Calculated properties

| Compound | Space group | System | Method | Remark | Result |
|---|---|---|---|---|---|
| Zr | P63/mmc | Co on Zr's site at the prismatic ⟨a⟩ edge dislocation, Burgers vector 1/3⟨11-20⟩, line along [0001], glide plane (1-100), one defect per 10.2 Å of line | PBEsol | - | distance from Co to its nearest atom (in the bulk) 2.56 Å; Löwdin charge of Co (in the bulk) 0.34 e |
| interstitial Co in amorphous Sc₂O₃ | - | charge 0, mean over cells' lowest sites | r²SCAN | this method missed its lab check; a learned potential made the glass | distance from Co to its nearest atom 1.87 Å |